compound & space group & case & method & remark & result \\
\hline
lanthanum scandium oxide (La3ScO6) & R3, No. 146 & - & SevenNet-l3i5+D3(BJ) (machine-learned potential) & - & cell volume per atom 15.6 Å³ per atom \\
thortveitite (scandium disilicate) & C2/m, No. 12 & In substituting for Sc, 1-in-6 replacement & PBE & - & substitution energy E_sub 5.11 eV \\
yttrium scandium nitride (YSc4N5) & C2/m, No. 12 & (100)-oriented surface, thickness t = 18.8 Å & LDA & doubtful: it includes the strain energy of another functional's geometry & E_surf 3.16 J m⁻² \\
InGaAl2P4 & Cm & (010) surface, 5.9 Å film & PBEsol & - & average nearest-neighbor distance 2.362 angstrom; z_max − z_min of the slab's atomic positions 4.531 angstrom; min. internuclear distance 2.320 angstrom \\